We ran r2SCAN+U on FrMoF4 in P4/mbm and found that its ΔH_f is -2.90 eV atom⁻¹.